ZnSe in #136 by DFT (PBEsol) => formation energy from the elements -0.61 eV per atom [lab value: ZnSe (F-43m): formation enthalpy -163 kJ/mol, or -0.8447 eV/atom (298 K)]